Computed values

Formula  Theory  Remark  0 K thermochemical threshold energy [eV]
gas-phase dissociative electron attachment e⁻ + GeCl3(OSiMe3) → GeCl3⁻ + OSiMe3  B2GP-PLYP-D3(BJ)//ωB97X-D3(BJ)  not checked against measurements  0.76